Computed values

Q: What does derived from displacements and Berry phases for the dielectric response (r²SCAN+U) give for VLuO3 perovskite?
A: The mean infrared-active phonon frequency is 210 1/cm.

Task: estimate the r²SCAN result for Ti3AlO (Cmcm).
Answer: r2SCAN resistivity of a square wire of width 8 nm at 300 K, including any spin-orbit correction 33.5 μΩ-cm, τ_Drude (300 K, r2SCAN, SOC-corrected where applicable) 10.9 fs, ρ_ph(77 K) from Ziman's formula (r2SCAN, with any SOC correction) 4.82 μΩ-cm, Drude plasma frequency from r2SCAN, SOC-corrected where applicable 3.02 eV, temperature coefficient of the phonon-limited resistivity at 300 K (r2SCAN, with any spin-orbit correction) 0.401 % per K and ρ_max/ρ_min over directions (r2SCAN, SOC-corrected where applicable) 3.87

Task: estimate the LDA result for PdBe2 (Fd-3m).
Answer: formation energy from the elements -0.43 eV/atom

Q: What does Boltzmann equation in r²SCAN+U give for AuCoO2 (R-3m) (temperature: 300)?
A: The r2SCAN+U direction-averaged lattice thermal conductivity κ_L at 300 K is 72.8 W/(m·K), the lowest directional κ_L at 300 K (r2SCAN+U, phonon BTE) is 46.49 W/(m·K), the ratio of κ_ph along the most conductive direction to that along the least conductive (300 K, Boltzmann equation, r²SCAN+U) is 1.85, the mean phonon Γ/ω at 300 K (r2SCAN+U BTE) is 0.45 % and the coherence fraction κ_C/κ_L at 300 K (r2SCAN+U, BTE) is 0.12 %.